First-principles data

compound, method, remark, result
"B3 BeTe (100)/cubic AlAs (100) junction, coincidence cell 2", r²SCAN+rVV10 with HSE06 band edges, -, valence offset (film less substrate) 0.67 eV
amorphous Ga0.7Nb0.3O1.8 on MoS2 monolayer, r²SCAN with hybrid band edges, a learned potential made the glass; this method failed its lab check, electron barrier 1.098 eV; hole barrier 2.716 eV
ZrGa2 on a Si (110) substrate, r²SCAN with HSE06 band edges, this method failed its lab check, electron barrier 0.40 eV; hole barrier 0.71 eV
face-centered cubic Pd (111)/trigonal GeO2 (10-11) interface, r²SCAN+rVV10, -, shortest distance across 2.14 Å